Computed values

r²SCAN predicts that ordered Mg0.5Zn0.5S0.75Se0.25 [R3m] has a hole eff. mass (directional harmonic avg.) of 0.645 m_e and a median photon energy of the optical transitions of 6.986 eV.
MACE-MPA-0 (machine-learned potential) gives AcKCl4 [R-3m] a mean atomic volume of 33.2 A^3/atom.
r²SCAN predicts that anti-CdI2-type tantalum hemicarbide (under biaxial strain of -1.5% in the (10-10) plane) has an electronic density of states near the Fermi level (within about 0.2 eV) of 0.232 states/eV per atom, a strain energy per atom of 11.04 meV/atom and a half-trace of the in-plane stress tensor (compression negative) of -8.564 GPa.
HSE predicts that ZrRuCoAl [F-43m] (remark: doubtful: the cell isn't fully relaxed) has a mean atomic volume of 14.4 A^3/atom.
LDA predicts that rock-salt YN [Fm-3m] (+1.6% biaxial strain in the (110) plane) has a lowest zone-center optical phonon frequency (negative if imaginary) of 120.3 cm-1.
LDA predicts that ordered Ba0.75Ca0.25Se [P4/mmm] has a hole eff. mass (directional harmonic avg.) of 0.417 m_e.
r²SCAN gives Si3GeC2 [Cmc21] (+1% uniaxial strain along [100]) a mean atomic volume of 13.3 A^3/atom.
PET-OMAD-S (machine-learned potential) gives Mg3In2Pb3 [Immm] a lowest zone-center optical phonon frequency (negative if imaginary) of 25.03 cm-1.